Computed values

When the (210) face of LiAuAl2 (Fm-3m) is calculated with DFT (r2SCAN), the vacuum work function is 3.62 eV.